Computed values

[ωB97M-V//r²SCAN+rVV10 with a CCSD(T) cluster correction] amorphous SiO2 with 4.1 OH per nm², etch step (*O)SiF3 + H2O(g) → *OH + SiF3(OH)(g) (H2O breaking the last Si-O back bond; once the site has reacted with 2 HF), at a site where one Si atom starts bonded to F at 1.56, F at 1.57, F at 1.57, O at 1.60 Å, 1.45 nm² cell (remark: not checked against measurements; a better way to the gas may need less; one patch of a glass that a learned potential made; one site of one small amorphous model; the surface is metastable, as it has a lower form): desorption energy of the gaseous product = 0.70 eV